Calculated properties

r²SCAN predicts that MnCrNbTe4 in Cm has a bare plasma frequency ω$_{pl}$ of 0.74 eV, a square root of the mean-square Fermi velocity of 1.55 ×10⁵ m/s, a product of resistivity and mean free path of 157 ×10⁻¹⁶ Ω m², a smallest principal plasma frequency of 0.48 eV, a highest plasma frequency ω$_p$ in any direction of 0.99 eV and a ρλ product along the best axis of 94.9 ×10⁻¹⁶ Ω m². r²SCAN + SOC gives FeB$_2$ in Pnma, No. 62 a valence-band spin splitting of 0.00 meV, a spin-splitting parameter α of the valence band of 0.00 eV Å, a spin-orbit-induced spin splitting in the conduction band of 0.00 meV and a coefficient α of the linear-in-k spin splitting in the conduction band of 0.00 eV Å.